{"compound": "MgO", "system": "interstitial H atom complexed with a Ga atom occupying a Mg lattice site (H_i–Ga_Mg), charge -1, spin 1/2, about C3v symmetry, nucleus: Ga with 1 H at 1.61 Å, part of the defect and with the most spin", "method": "PBEsol on HSE06 geometries", "remark": "this charge is never the stable one; the isotropic part lacks core polarization", "A_iso(⁶⁹Ga) [MHz]": 6057, "axial hyperfine coupling constant b of ⁶⁹Ga (with A∥ = a + 2b) [MHz]": 19.2}
{"compound": "clean Pt(111) surface", "system": "O atom (bonded to 3 Pt of the surface) of reacted O3 (split into O2 (on Pt) and O (on Pt)), at a coverage of 0.94/nm²", "method": "r2SCAN ΔSCF on r2SCAN+rVV10 geometries", "remark": "not checked against measurements; other products may be lower", "O 1s XPS BE shift (ref. O bonded to O in O3 gas, adsorbate-free surface WF added) [eV]": -6.09, "oxygen 1s binding energy shift excluding final-state relaxation (measured from O bonded to one neighbouring O in O3 vapour, aligned to the vacuum level by adding the adsorbate-free work function) [eV]": -0.54, "final-state part of ΔBE(O 1s) vs. O bonded to O in O3(g) (work function Φ of the adsorbate-free surface added) [eV]": -5.55}
{"compound": "amorphous In-Zn oxide (In:Zn = 1:2)", "system": "Zn atom (bonded to 4 O; 3.89 Å from the defect) at interstitial H (charge -1; as H on metal; nearest metals Zn at 1.8 Å, In at 1.9 Å, In at 2.3 Å, Zn at 2.8 Å and Zn at 3.2 Å)", "method": "HSE06 on r2SCAN geometries", "remark": "such values missed their lab check; a learned potential made the glass; usually not the lowest form at this charge; includes a lasting rearrangement of the glass", "⁶⁷Zn quadrupolar coupling constant C_Q [MHz]": 28.6}
{"compound": "C interstitial near the Al2O3/4H-SiC(0001) interface", "system": "1.7 Å into the 4H-SiC from interface 2, the C face, (000-1), of 4H-SiC against Al2O3, bonded to 2 C at charge +2, bonded to 2 C + 1 Si at charge -2", "method": "TASK", "remark": "one site in one model; shallow levels aren't counted; includes a wider rearrangement of the stack; the defect moves or rebonds away from this site", "equilibrium defect charge at E_F − E_V = 0, referenced to the 4H-SiC valence band [e]": 2, "stable charge state at the CBM of 4H-SiC [e]": -2}
{"compound": "Si0.5Ge0.5(100)(2×1) with two H per dimer (one on each atom)", "system": "etch step (*Ge)(*Si)(*SiH)GeH + HCl(g) → (*Ge)(*Si)GeHCl + *SiH2 (HCl breaking the Ge-Si dimer bond), Ge bound before reaction to one H (1.54 Å), two Si (2.40 and 2.46 Å) and another Ge (2.44 Å), of which the 2.46 Å bond breaks, 1.22 nm² in-plane cell", "method": "transition-state theory on HSE06-D3(BJ)//r2SCAN+rVV10 with a ωB97M-V cluster correction", "remark": "r2SCAN+rVV10 missed its lab check on barriers; a lower path may exist; one random arrangement of the alloy", "log base 10 of the number of barrier crossings per second per open site from the gas at 25 °C and 1 Torr": -21.5, "log base 10 of the number of barrier crossings per second per open site from the gas at 250 °C and 1 Torr": -10.9, "log base 10 of the number of barrier crossings per second per open site from the gas at 600 °C and 1 Torr": -5.1, "log10 of the forward rate constant (s⁻¹) at 25 °C, starting from the adsorbed reactant": -15.7, "log10 of the forward rate constant (s⁻¹) at 250 °C, starting from the adsorbed reactant": -3.9}
{"compound": "N vacancy close to the SiO2/Al0.25Ga0.75N interface for the two polar orientations of Al0.25Ga0.75N", "system": "3.9 Å into the Al0.25Ga0.75N from interface 1, the metal face, (0001), of Al0.25Ga0.75N against SiO2, total charge +2, reaction: H in the N vacancy → the vacancy + H on a nearby anion", "method": "r2SCAN meta-GGA", "remark": "one path at one site in one model; not checked against measurements", "forward barrier height [eV]": 2.08}
{"compound": "C", "space_group": "Fd-3m", "system": "Ga on C's site, charge 0, spin 1/2, about C3v symmetry, nucleus: C with 4 C at 1.52 to 1.55 Å, 5.29 Å from the atom with the most spin, mean of 3 alike", "method": "r2SCAN on HSE06 geometries", "Voronoi atomic spin population ρ [electrons]": 0.008}
{"compound": "IrO(acac) surface species on the (100) facet of Ir", "system": "acac: acetylacetonate", "method": "optB88-vdW//rev-vdW-DF2", "remark": "the same calculation in rev-vdW-DF2 missed its lab check", "formation energy w.r.t. Ir(s) + CH4(g) + H2O(g) + H2(g) [eV]": 4.68}
{"compound": "amorphous indium gallium zinc oxide with an atomic ratio of In:Ga:Zn = 1:3:6", "system": "O atom (bonded to 2 Ga and 1 Zn; 3.25 Å from the defect) at an O vacancy (charge 0; the missing O was bonded to 1 Ga and 3 Zn; nearest metals Zn at 1.5 Å, Ga at 2.2 Å, Zn at 2.4 Å, Zn at 2.6 Å and Ga at 3.1 Å)", "method": "r2SCAN meta-GGA", "remark": "not checked against measurements; a learned potential made the glass; it may ionize in a larger cell; with the core hole its sign may differ", "O 1s binding energy shift in the initial-state approximation, relative to the O mean in the pristine film [eV]": 0.22, "initial-state O 1s core-level binding energy shift relative to the same atom in the defect-free structure [eV]": -0.02}
{"compound": "the reaction CHC* → CH* + C* on Al/Cu-terminated η2-CuAl(001) (axes b < c < a)", "method": "RPBE//rev-vdW-DF2", "remark": "the surface itself rearranges", "activation energy from the adsorbed reactant [eV]": 1.94}
{"compound": "loss of one H atom from adsorbed CH3CH2OH to the Ru(0001) surface, leaving CH3CH2O* and H*, at a CH2CHCH2 precoverage of 2.9 per nm²", "system": "surface cell area 1.02 nm²", "method": "harmonic transition-state theory on optB88-vdW//rev-vdW-DF2", "remark": "the same calculation in rev-vdW-DF2 missed its lab check on clean surfaces' barriers; any barrier to entering the layer is left out", "log10 γ (reaction probability per gas-phase collision with the surface, no blocking by the layer, 300 °C)": -0.5}
{"compound": "gas-phase insertion SiH(N(CH3)2)3 + SiF2 → CH3N(CH3)Si(N(CH3)2)(SiHF2)N(CH3)CH3", "method": "ωB97M-V//ωB97X-D3(BJ)", "remark": "this method missed its lab check on activation energies", "enthalpy of activation at 298 K (singlet pathway, from separated reactants) [kJ mol⁻¹]": 81.4}